Calculated properties

low-density a-InGaZnO<sub>4</sub> model with ρ = 5.53 g·cm⁻³, O vacancy (charge +1; the missing O was bonded to 3 In; nearest metals In at 2.1 Å, In at 2.3 Å, In at 2.4 Å, Ga at 3.6 Å and Zn at 3.7 Å); HSE06 (remark: not checked against measurements; a learned potential made the glass); energy measured from the midpoint of the two neighbouring charge states' energies (never thermodynamically stable if positive) 0.32 eV